## interstitial C defect in the near-interface region of an Al$_2$O$_3$/4H-SiC(0001) stack, depth 4.0 Å in the amorphous Al$_2$O$_3$ from interface 2 with the C-face (000$\bar{1}$) 4H-SiC, bonds to 1 Al and 2 O when charged +2, to 5 Al when charged -4
HSE results
remark: one site in one model; a metastable level; not converged with the cell's size; this method missed its lab check; includes rebonding
ε$_{vert}$(+2 → +1) − E$_{VBM}$ of 4H-SiC: 3.12 eV
reorganization energy in the final charge state, q = +2 → +1: 2.03 eV
mass-weighted displacement ΔQ between charge states +2 and +1: 7.1 amu^½ Å